{"formula": "tetragonal GaAlSb2", "sg": "P-4m2, tetragonal", "case": "substitutional Pt impurity at the Ga site, atomically ordered alloy", "xc": "HSE06", "remark": "spin-orbit coupling matters here, and is left out; less sure for a partly filled d or f shell; a lower state may be missing; a charge may not be stable", "donor level (+1/0) above Ev [eV]": 0.11, "donor level (+1/0) below Ec [eV]": 0.98}
{"formula": "non-crystalline InGaZnO4 formed by cooling at 3 kelvin per picosecond", "case": "O atom (bonded to 2 In, 1 Ga and 1 Zn; to 1 In, 1 Ga and 1 Zn without the defect; 2.43 Å from the defect) at an O vacancy holding one H (charge -1; as H on metal; the missing O was bonded to 3 Ga; nearest metals Ga at 1.7 Å, Ga at 2.0 Å, Ga at 2.2 Å, Ga at 3.0 Å and Zn at 3.3 Å)", "xc": "r2SCAN", "remark": "such values missed their lab check; a learned potential made the glass; metals trap two of the electrons, and in HSE06 such forms are almost never as stable as charge +1", "oxygen-17 quadrupolar coupling C_Q [MHz]": 2.65, "electric-field-gradient (EFG) asymmetry η": 0.27}